CoTiGe (Cmc2<sub>1</sub>, orthorhombic) was studied in r2SCAN-L, where its calculated energy band gap equals 0.00 eV.

the CsCl-type HgCa(110) surface (Pm-3m, cubic) (13.1 Å film) was studied in rev-vdW-DF2, where its calculated energy band gap equals 0.00 eV. Experimentally, bulk HgCa (B2 (CsCl type), Pm-3m) has a band gap of 0 eV (a metal, no gap).

A (0001) thin film of PdCo (about 8 Å thick ({111} on the underlying cubic axes), with Ag for the outermost Pd) was studied in HSE06, where its calculated energy band gap equals 0.00 eV.

Within BEEF-vdW, the L12 Ni<sub>3</sub>Ge(311) surface (Pm-3m, cubic) (4.3 Å film) is found to have a calculated energy band gap of 0.00 eV.

Within HSE06, ordered Rb<sub>0.2</sub>K<sub>0.8</sub>F (C2/m, monoclinic) is found to have a calculated energy band gap of 7.97 eV.

the ordered Cd<sub>0.5</sub>Hg<sub>0.5</sub>S(100) surface (P-4m2, tetragonal) (10.4 Å film) was studied in LDA, where its calculated energy band gap equals 0.84 eV.

Within HSE06, ZnCuLa<sub>4</sub> (P4/mmm, tetragonal) is found to have a calculated energy band gap of 0.00 eV.

the ordered Mg<sub>0.25</sub>Cd<sub>0.5</sub>Hg<sub>0.25</sub>Te(11-20) surface (R3m, rhombohedral) (6.9 Å film) was studied in PBEsol, where its calculated energy band gap equals 1.45 eV.

Within HSE12, the CuTi<sub>5</sub>(100) surface (Cmmm, orthorhombic) (4.0 Å film) is found to have a calculated energy band gap of 0.00 eV.

the GaZnRhIr(110) surface (F-43m, cubic) (6.3 Å film) was studied in HSE06, where its calculated energy band gap equals 0.00 eV.

Within HSE06, the Sn<sub>2</sub>MgSb<sub>2</sub>(100) surface (Cmc2<sub>1</sub>, orthorhombic) (9.5 Å film) is found to have a calculated energy band gap of 0.00 eV.

Within r2SCAN+SOC, Cu<sub>3</sub>Ag (P4/mmm, tetragonal) is found to have a calculated energy band gap of 0.00 eV.